Computed values

Within DSH, Ag_Mg in α-magnesium sesquicarbide (1 in 16) (remark: doubtful: a hybrid seldom loses a moment, so this one has probably kept a false state from its start) is found to have a computed widest gap near the Fermi level of 2.216 eV, a computed gap between filled and empty levels of 0.000 eV, a net spin moment of the cell of 0.000 μB and a largest spin moment on one atom of 0.000 μB.
The (010) surface of Ti2NbVO8 [Imm2] (9.8 Å film) was studied in PBEsol, where its work function equals 5.26 eV.
barium lanthanum tantalum oxide (Ba2LaTaO6) [C2/m, no. 12] was studied in MS0, where its volume equals 16.1 Å³ per atom.
Within MACE-MPA-0 (machine-learned potential), CoAsTe [P213, no. 198] (remark: without LO-TO splitting) is found to have a top optical phonon of 233 cm⁻¹.
The (110) surface of Rh4PtGa5 [P4/mmm] (6.2 Å film) was studied in r²SCAN, where its computed band gap equals 0.00 eV.
Within PBEsol+DMFT, the Cr-Pd-Au compound CrPd2Au6 [C2/m, no. 12] (remark: not the ground state) is found to have a largest lasting moment of a d shell in the paramagnet of 4.439 μB and a largest instantaneous moment of a d shell of 4.508 μB.
Within r2SCAN+D3(BJ), a neutral N-on-Al antisite (site 1 of 4) in GaAl4N5 [Cm] (50-atom cell, from the pure elements) (remark: doubtful: it includes the strain energy of another functional's geometry) is found to have a defect formation energy of 10.52 eV.
A (110) slab of W-Ni-Zn compound WNi3Zn2 [P4/mmm, no. 123] (7.5 Å film) was studied in PBEsol, where its density of states within about 0.2 eV of the Fermi level equals 0.698 states/eV per atom.